DFT results

Q: What does r2SCAN meta-GGA give for SiC/Al(111) interface with fcc Al and a thin melt-quenched SiC layer (layer with 43 atoms nm⁻², mean of 2 structures, cell cross-section 111 Å²) (remark: a learned potential made the layer)?
A: The mean Al-C bond length between added atoms and the substrate is 2.04 Å and the mean Al-Si bond length between added atoms and the substrate is 2.63 Å.

Q: What does r2SCAN meta-GGA give for Al-terminated θ-CuAl2(110) under a thin melt-quenched SiC layer (layer of 44 atoms per nm², mean of 2 samples, cut with its top layer 1.35 Å above the next (Al) layer, termination variant 1, 163 Å² surface cell) (remark: a learned potential made the layer)?
A: The mean Al-C bond length between added atoms and the substrate is 2.08 Å and the mean Al-Si bond length between added atoms and the substrate is 2.65 Å.

Task: estimate the r2SCAN meta-GGA result for C adsorbed on fluorite-type PtAl$_{2}$(110) (one atom per surface cell) (simulation cell covering 148 Å² of surface).
Answer: mean Al-C bond length between added atoms and the substrate 1.92 Å and mean Pt-C bond length between added atoms and the substrate 2.09 Å

Task: estimate the r2SCAN meta-GGA result for D022 Al3Ti(112) with one adsorbed C atom per cell (simulation cell covering 110 Å² of surface).
Answer: mean Al-C bond length between added atoms and the substrate 1.96 Å and mean Ti-C bond length between added atoms and the substrate 2.17 Å

Q: What does r2SCAN meta-GGA give for Al-terminated C2/m CuAl(001) with one adsorbed C atom per cell (cut with its top layer 0.22 Å above the next (Al) layer, termination variant 1, 146 Å² surface cell, cell with β = 125°) (remark: the bare face reconstructs in this cell)?
A: The mean Al-C bond length between added atoms and the substrate is 1.97 Å.

Task: estimate the r2SCAN meta-GGA result for a single C adatom per surface supercell on Al-terminated θ-phase CuAl$_{2}$(110) (cut with its top layer 1.35 Å above the next (Al) layer, termination variant 1, 163 Å² surface cell).
Answer: mean Al-C bond length between added atoms and the substrate 2.03 Å and mean Cu-C bond length between added atoms and the substrate 2.26 Å

Task: estimate the r2SCAN meta-GGA result for Pmmn Cu3Al(100) with one adsorbed C atom per cell (92 Å² surface cell, with the a axis shorter than b).
Answer: mean Al-C bond length between added atoms and the substrate 1.99 Å and mean Cu-C bond length between added atoms and the substrate 1.96 Å

Q: What does r2SCAN meta-GGA give for L10 TiAl(111) with one adsorbed C atom per cell (111 Å² surface cell)?
A: The mean Al-C bond length between added atoms and the substrate is 1.88 Å and the mean Ti-C bond length between added atoms and the substrate is 2.22 Å.